First-principles data

According to HSE06 on r2SCAN geometries, perfect 60° dislocation with an interstitial Ni at its core, in elemental silicon (Fd-3m, #227) (Burgers vector 1/2⟨110⟩, line along ⟨110⟩, glide plane (111), core structure: glide set, with a 5/7 ring and its core atoms paired along the line, one defect per 15.4 Å of line) (remark: the same calculation in r2SCAN missed its lab check) has a segregation energy to the dislocation with EF at VBM + 0.23 eV, sign chosen so that positive means attraction of 0.40 eV and a segregation energy to the dislocation with EF at VBM + 0.73 eV, sign chosen so that positive means attraction of 0.40 eV.
At the HSE06 on r2SCAN geometries level, Li interstitial at the C core of the vacancy-type Frank partial in carborundum (P6_3mc, #186) (4H polytype, b = 1/4[0001], line direction ⟨11-20⟩, fault plane (0001), lowest-energy core found, one defect every 12.3 Å along the line) (remark: the same calculation in r2SCAN missed its lab check in Si) shows a segregation energy to the dislocation with EF at VBM + 0.74 eV, sign chosen so that positive means attraction of 1.04 eV and a segregation energy to the dislocation with EF at VBM + 2.27 eV, sign chosen so that positive means attraction of 2.30 eV.
At the HSE06 on r2SCAN geometries level, Mn substituting for Ga at the Ga core of an intrinsic (vacancy-type) Frank partial in gallium(III) arsenide (F-43m, #216) (Burgers vector b = 1/3⟨111⟩, dislocation line ∥ ⟨110⟩, stacking fault plane (111), most stable core found, defect spacing along the line 16.0 Å) (remark: the same calculation in r2SCAN missed its lab check in Si) shows a binding energy to the dislocation in charge state 0 (positive = attractive) of 0.83 eV.
At the DFT-r2SCAN level, Mg on In's site at the In core of the 30° Shockley partial in InP (F-43m) (Burgers vector 1/6⟨112⟩, line along ⟨110⟩, glide plane (111), core structure: glide set, with its core atoms paired along the line, one defect per 16.7 Å of line) (remark: this method missed its lab check in Si; includes the potential of a charged line, which depends on the cell) shows an Eb to the dislocation, attraction positive, EF − E_VBM = 65% of Eg, q = +1 at the core and -1 in the bulk of 0.44 eV and a binding energy to the dislocation in charge state -1 (positive = attractive) of 0.03 eV.